Calculations on Mn6FeGaO2 [Fm-3m] (on the lattice of Mn6FeGaN2) with r²SCAN yield a density of states N(E) averaged over approximately E_F ± 0.2 eV of 0.411 states/eV per atom, a spin polarization P close to the Fermi level of -16.49 % and a largest local spin magnetic moment μ_spin of 3.422 μB.
With PET-OMat-S (machine-learned potential), we obtain for In3Al2P4As [Imm2] an arithmetic mean of the Voigt and Reuss shear moduli of 35.35 GPa, a Hill-averaged Young's modulus of 89.76 GPa, a Poisson's ratio from the Hill-averaged bulk and shear moduli of 0.270, a Vickers hardness (empirical model) of 5.337 GPa, a longitudinal sound velocity v_l (polycrystalline) of 5.269 km s⁻¹ and a transverse sound velocity v_t of the polycrystalline aggregate of 2.958 km s⁻¹.
With r²SCAN, we obtain for Gd2HfN2S2 [I4/mmm] (remark: doubtful: it includes the strain energy of another functional's geometry) a formation energy of -2.06 eV per atom.
With r²SCAN, we obtain for Sc5PdGa4 [P4/mmm] a calculated E_g of 0.00 eV.
Calculations on RbCrSe2O8 [P-3] (at the lattice parameters of RbCrS2O8) with GGA-PBEsol yield a magnetic moment of 0.25 μB/atom.
With PET-OMAD-S (machine-learned potential), we obtain for Cd3Se2Te [P2/m] an atomic volume of 24.0 Å³ per atom.
With GGA-PBEsol, we obtain for Pd5In [C2/m] a density of states N(E) averaged over approximately E_F ± 0.2 eV of 0.879 states/eV per atom.
Calculations on AuPd3 [Cmmm] (under an applied pressure of 1.5 GPa) with HSE yield an atomic volume of 15.5 Å³ per atom.